First-principles data

r2SCAN predicts that orthorhombic rhenium dioxide has a centre of the filled O p states of -5.88 eV.